Crystal & Method & Remark & Result \\
\hline
amorphous Si0.9Zn0.1O1.9 on 4H-SiC & dielectric-dependent PBE0 & a learned potential made the glass & theoretical gate dielectric bandgap 8.901 eV \\
interface between Ag(111) and Li2O(111) & r2SCAN+rVV10 with HSE06 band edges & - & electron injection barrier 4.94 eV \\